CaCsBrCl₂ (#123) | hybrid DFT (HSE06) (remark: doubtful: it includes the strain energy of another functional's geometry) | alloy formation enthalpy from the Pm-3m parent compounds CsCaBr₃ and CsCaCl₃: 2.499 meV per atom
Ca₂Cs₂Br₅Cl (#139) | DFT (r2SCAN) (remark: doubtful: it includes the strain energy of another functional's geometry) | alloy formation enthalpy from the Pm-3m parent compounds CsCaBr₃ and CsCaCl₃: 1.805 meV per atom